Calculated properties

When monoclinic MnOAt$_{2}$ [C2/m] is calculated with HSE06, the largest unsigned sphere-projected magnetic moment among manganese sites is 3.19 μB.